compound	case	method	remark	result
a-InGaZnO4 model prepared by cooling at 270 K/ps	In atom (bonded to 5 O; 3.89 Å from the defect) at an O vacancy (charge 0; the missing O was bonded to 2 In, 1 Ga and 1 Zn; nearest metals Ga at 1.6 Å, In at 1.9 Å, Zn at 2.0 Å, In at 2.3 Å and In at 3.6 Å)	r²SCAN	such values missed their lab check, which had only other elements; a learned potential made the glass; the sign means little, as η is near 1	quadrupole coupling constant C_Q of ¹¹⁵In -172 MHz; η (EFG) 0.98
In2O3 in the amorphous state	In atom (bonded to 5 O; 2.51 Å from the defect) at interstitial H (charge +1; as a hydroxyl; nearest metals In at 2.5 Å, In at 2.5 Å, In at 2.7 Å, In at 2.8 Å and In at 2.9 Å)	r²SCAN	such values missed their lab check, which had only other elements; a learned potential made the glass	quadrupole coupling constant C_Q of ¹¹⁵In 172 MHz; η (EFG) 0.29
a-InZnO (In:Zn = 1:1)	In atom (bonded to 5 O at 2.07 to 2.29 Å), pristine, quenched model 1	LAK on r²SCAN geometries	such values missed their lab check, which had only other elements; a learned potential made the glass	quadrupole coupling constant C_Q of ¹¹⁵In -228 MHz